Calculated properties

When an atomically thin sheet of sodium niobium chloride (NaNbCl₆) is calculated with GGA-PBE, the VBM depth below vacuum is 7.67 eV.

We ran r2SCAN+SOC on an atomically thin sheet of Bi₂SbAsSe₃Te₃ (remark: doubtful) and found that its VBM depth below vacuum is 5.52 eV.

We ran GGA-PBE on an atomically thin sheet of In₄TeSeS₂ (+2% uniaxial strain in its plane, at right angles to a shortest lattice vector, other dimensions held) (remark: doubtful) and found that its VBM depth below vacuum is 5.94 eV.

When an atomically thin sheet of TlGaSSe is calculated with HSE (remark: doubtful), the VBM depth below vacuum is 6.27 eV.

We ran r²SCAN on an atomically thin sheet of SnSSe (+1.5% uniaxial strain in its plane, at right angles to a shortest lattice vector) (remark: doubtful) and found that its VBM depth below vacuum is 6.70 eV.

We ran HSE06@PBE on an atomically thin sheet of As₄P₃Br₃ (-1.2% uniaxial strain along a shortest lattice vector) (remark: doubtful) and found that its VBM depth below vacuum is 5.77 eV.

We ran GGA-PBEsol on an atomically thin sheet of InSbTe₃ (remark: doubtful) and found that its VBM depth below vacuum is 4.85 eV.

When an atomically thin sheet of HSnPO₃ (+2.25% uniaxial strain in its plane, at right angles to a shortest lattice vector, other dimensions held) is calculated with r²SCAN, the VBM depth below vacuum is 6.41 eV.

We ran HSEsol on an atomically thin sheet of platinum sulfide (PtS₂) and found that its VBM depth below vacuum is 7.09 eV.

We ran GGA-PBE on an atomically thin sheet of AlFeP₂S₆ and found that its VBM depth below vacuum is 4.42 eV.

When an atomically thin sheet of platinum selenide (PtSe₂) (+1% uniaxial strain in its plane, at right angles to a shortest lattice vector) is calculated with GGA-PBEsol, the VBM depth below vacuum is 5.71 eV.

We ran LDA on an atomically thin sheet of Ge₄P₂BrCl (+3% uniaxial strain in its plane, at right angles to a shortest lattice vector) (remark: doubtful) and found that its VBM depth below vacuum is 5.65 eV.

When an atomically thin sheet of WMoSe₂Te₂ is calculated with GGA-PBE (remark: doubtful), the VBM depth below vacuum is 4.61 eV.

We ran GGA-PBE on an atomically thin sheet of LaOCl and found that its VBM depth below vacuum is 7.26 eV.

When an atomically thin sheet of GeSe (on the lattice of GeS) is calculated with r²SCAN, the VBM depth below vacuum is 3.60 eV.

We ran revPBE on an atomically thin sheet of tungsten sulfide (WS₂) and found that its VBM depth below vacuum is 5.64 eV.

When an atomically thin sheet of indium iodide (InI) is calculated with GGA-PBE, the VBM depth below vacuum is 4.88 eV.

We ran GGA-PBE on an atomically thin sheet of tungsten telluride (WTe₂) and found that its VBM depth below vacuum is 4.70 eV.

When a sheet of FeCl3 is calculated with HSE03, the VBM depth below vacuum is 8.55 eV.

When an atomically thin sheet of BePO₃ is calculated with GGA-PBEsol, the VBM depth below vacuum is 6.60 eV.

We ran LDA on an atomically thin sheet of gallium nitride (GaN) and found that its VBM depth below vacuum is 5.63 eV.

We ran vdW-DF-cx on an atomically thin sheet of GeBi₂Te₄ (-1% biaxial strain in its plane) (remark: doubtful) and found that its VBM depth below vacuum is 5.23 eV.

When an atomically thin sheet of Ge₄S₅Se₃ (on the lattice of Sn4S5Se3) is calculated with MS2 (remark: doubtful), the VBM depth below vacuum is 6.51 eV.

When a sheet of Mo3WS8 (+3.2% biaxial strain in its plane) is calculated with LDA, the VBM depth below vacuum is 5.97 eV.

We ran PBE0@PBE on an atomically thin sheet of cadmium tin oxide (CdSn₅O₆) (remark: doubtful) and found that its VBM depth below vacuum is 5.80 eV.

When an atomically thin sheet of cadmium fluoride (CdF₂) (+1% biaxial strain in its plane) is calculated with r²SCAN, the VBM depth below vacuum is 9.03 eV.

We ran GGA-PBE on a sheet of BiInSb4Te9 (+0.8% biaxial strain in its plane) (remark: doubtful) and found that its VBM depth below vacuum is 4.83 eV.

When an atomically thin sheet of gallium selenide (GaSe) is calculated with PBEsol+D3(BJ), the VBM depth below vacuum is 5.85 eV.

When an atomically thin sheet of tantalum rhenium sulfide (TaReS₄) is calculated with LDA, the VBM depth below vacuum is 5.95 eV.

We ran HSE06@PBE on an atomically thin sheet of Ge₂SiP₃ and found that its VBM depth below vacuum is 6.07 eV.

We ran HSEsol on an atomically thin sheet of In₂TeSe (+0.75% biaxial strain in its plane) (remark: doubtful: the step to a band edge, which was taken from another method's bands, may not hold here) and found that its VBM depth below vacuum is 5.99 eV.

We ran GGA-PBEsol on an atomically thin sheet of GeSb₂Se₄ (remark: doubtful) and found that its VBM depth below vacuum is 4.82 eV.